- cubic MgAu(110)/orthorhombic Zn2SnO4(001) [spinel (100)] stack: r2SCAN+rVV10 with HSE06 band edges (remark: this method failed a lab check: a barrier's change between two metals on one substrate) Schottky barrier to the conduction band 0.02 eV, Schottky barrier to the valence band 2.80 eV